First-principles data

Task: estimate the r2SCAN-L result for MgPdF6 [#148].
Answer: change in ¹⁹F NMR shielding with volume 0.48 ppm per % and largest NMR shielding tensor span among fluorine-19 sites 111 ppm

Task: estimate the r2SCAN-L result for CdSnF6 [#148].
Answer: change in ¹⁹F NMR shielding with volume 0.69 ppm per % and largest NMR shielding tensor span among fluorine-19 sites 109 ppm